Calculated properties

Q: What does r²SCAN+U and HSE06 give for VMnSbO$_6$ (#60)?
A: The total (electronic + ionic) dielectric constant is 14.